First-principles data

[DFT-r2SCAN] ordered Mg0.5Zn0.5O in C2/m: shortest Zn–X distance (X in the first shell) = 2.123 Å, d_max from Zn to its first coordination shell = 2.146 Å
[DFT-r2SCAN] Zn3Au2Sc2 in C2/m: shortest Zn–X distance (X in the first shell) = 2.457 Å, d_max from Zn to its first coordination shell = 2.699 Å